First-principles data

LaCoSi [P4/nmm], (100) surface, 4.1 Å film
functional: DFT (PBE)
surface energy per unit area: 1.2 J/m²

HfZrS₄ [P2₁/m], (010)-oriented surface, 3.8 Å film
functional: DFT (PBE)
remark: doubtful: it includes the strain energy of another functional's geometry
surface energy per unit area: 0.3 J/m²

Cs₂O [R3̄m], (112̄0)-oriented surface, 10.7 Å film
functional: DFT (LDA)
remark: doubtful: it includes the strain energy of another functional's geometry
surface energy per unit area: 0.2 J/m²

rock-salt AgBr [Fm-3m], (001) surface, 14.6 Å film
functional: DFT (LDA)
remark: doubtful: it includes the strain energy of another functional's geometry
surface energy per unit area: 0.3 J/m²

monoclinic HfO2 [P21/c], (010) surface, 7.7 Å film
functional: revPBE
remark: doubtful: it includes the strain energy of another functional's geometry
surface energy per unit area: 2.4 J/m²

antifluorite Li₂S [Fm3̄m], (111)-oriented surface, 9.9 Å film
functional: DFT (PBE)
surface energy per unit area: 0.3 J/m²

MoRu [P6̄m2], (112̄0)-oriented surface, 4.1 Å film
functional: DFT (r2SCAN)
surface energy per unit area: 2.8 J/m²

wurtzite InSb, (101̄0)-oriented surface, 15.9 Å film
functional: PW91
remark: doubtful: it includes the strain energy of another functional's geometry
surface energy per unit area: 0.3 J/m²

WMoSi₄ [P2₁/m], (010)-oriented surface, 6.8 Å film
functional: PET-OMat-S (machine-learned potential)
surface energy per unit area: 2.0 J/m²

tetragonal GeO₂, (101)-oriented surface, 7.2 Å film
functional: DFT (PBEsol)
remark: doubtful: it includes the strain energy of another functional's geometry
surface energy per unit area: 1.6 J/m²

TaNbC₂ [C2/m], (010)-oriented surface, 14.2 Å film
functional: DFT (PBE)
surface energy per unit area: 3.2 J/m²

dhcp Al [P63/mmc], (0001) surface, 4.6 Å film
functional: PBE+D3
surface energy per unit area: 1.0 J/m²
measured: Al (Fm-3m): mean surface energy = 1.1 J/m² (300 K, approximate)